First-principles data

Within B2GP-PLYP-D3(BJ)//ωB97X-D3(BJ), gaseous MoO2I (name: iododioxomolybdenum) (remark: not checked against measurements; probably a little low, as the bonds to iodine come out too short) is found to have a vertical electron affinity of 1.95 eV.
Within ωB97M-V//ωB97X-D3(BJ), gaseous GeCl2(NEt2) (name: dichloro(diethylamido)germanium) (remark: not checked against measurements) is found to have a vertical electron affinity of 2.13 eV, an adiabatic electron affinity of 3.08 eV and an anion vertical detachment energy of 3.79 eV.
gaseous SbI (name: antimony monoiodide) was studied in ωB97M-V//ωB97X-D3(BJ) (remark: not checked against measurements; probably a little low, as the bonds to iodine come out too short), where its vertical electron affinity equals 1.56 eV and its anion vertical detachment energy equals 1.72 eV.
gaseous ZrClI (name: chloroiodozirconium) was studied in ωB97M-V//ωB97X-D3(BJ) (remark: not checked against measurements; probably a little low, as the bonds to iodine come out too short), where its vertical electron affinity equals 1.49 eV.
Within CCSD(T)//ωB97X-D3(BJ), gaseous PdI (name: palladium monoiodide) (remark: not checked against measurements; includes a large, rough spin-orbit shift; probably a little low, as the bonds to iodine come out too short) is found to have a vertical electron affinity of 2.32 eV and an anion vertical detachment energy of 2.33 eV.
gaseous CoOI (name: iodooxocobalt) was studied in ωB97M-V//ωB97X-D3(BJ) (remark: not checked against measurements; probably a little low, as the bonds to iodine come out too short), where its vertical electron affinity equals 2.96 eV and its anion vertical detachment energy equals 3.09 eV.
Within B2GP-PLYP-D3(BJ)//ωB97X-D3(BJ), gaseous RhCl3 (name: rhodium trichloride) (remark: not checked against measurements; a ground state's spin is unsure; spin-contaminated) is found to have a vertical electron affinity of 2.84 eV.
gaseous MoMeF (name: fluoro(methyl)molybdenum) was studied in CCSD(T)//ωB97X-D3(BJ) (remark: not checked against measurements; spin-contaminated), where its vertical electron affinity equals 0.74 eV.